DFT results

Q: What does DFT-r2SCAN give for Sc6Ge2TeS3 (space group C2/m)?
A: The bulk modulus is 84 GPa.

Q: What does DFT-r2SCAN give for InBO2 (space group P4_1)?
A: The bulk modulus is 23 GPa.

Q: What does r2SCAN+rVV10 give for PdGeSe3 (space group C2/m)?
A: The bulk modulus is 27 GPa.

Task: estimate the DFT-r2SCAN result for Sr2Ag2Al3 (space group C2/m).
Answer: bulk modulus 53 GPa

Task: estimate the DFT-r2SCAN result for HfTi2C3 (space group Immm).
Answer: bulk modulus 252 GPa

Q: What does DFT-r2SCAN give for Ca3Pd2Ga2 (space group Pbcm)?
A: The bulk modulus is 59 GPa.

Task: estimate the DFT-r2SCAN result for Mg4Rh2In5 (space group P2/m).
Answer: bulk modulus 58 GPa

Q: What does DFT-r2SCAN give for B2 LaMg (space group Pm-3m)?
A: The bulk modulus is 35 GPa.